{"formula": "second intermediate in the aqueous oxidation of the Si-Si bond of Si(SiH3)F2-SiH3 (a cluster model of silicon) by HO2⁻", "case": "6 further explicit waters, etchant at 1 mol/L, multistep oxidation; at this point: adduct", "xc": "B3LYP-D4/C-PCM", "Si–Si distance to the leaving group [angstrom]": 2.365, "interatomic distance between Si and O in the new bond [angstrom]": 1.808, "new bond–leaving group bond angle [°]": 87}
{"formula": "4H-SiC", "case": "(Ti_Si + N_i) complex, 4H polytype, charge 0, spin 1/2, on the quasi-cubic site of Si, about Cs symmetry, nucleus: C with 1 N at 1.34 Å, 2 Si at 1.85 Å and 1 Ti at 2.05 Å, 1.34 Å from the atom with the most spin", "xc": "r²SCAN on HSE06 geometries", "remark": "in a test radical the isotropic part was over 25% off the all-electron value", "carbon-13 contact hyperfine coupling [MHz]": -5.93, "¹³C anisotropic hyperfine parameter b (A∥ = a + 2b) [MHz]": 15.7}
{"formula": "substitutional N on an O site near the amorphous SiO2/amorphous InGaZnO4 interface", "case": "0.3 Å into the amorphous SiO2 from interface 1, at a site bonded to 1 In + 1 Si + 1 Zn, Fermi level at the VBM of amorphous InGaZnO4, against N2 molecules and O2 molecules", "xc": "DFT (r2SCAN)", "remark": "one site in one model; includes a wider rearrangement of the stack; not converged with the cell's size; an unsure charge correction; its depth differs with its charge; not checked against measurements", "defect formation energy in charge state +5 [eV]": 0.43}
{"formula": "zincblende GaP", "case": "point defect Cu_Ga, charge -1, spin 1/2, about C1 symmetry, nucleus: Ga with 4 P at 2.34 to 2.37 Å, 3.87 Å from the atom with the most spin", "xc": "DD-PBE0 on HSE06 geometries", "∫(ρ↑ − ρ↓) dV over the atom's Voronoi cell [electrons]": 0.001}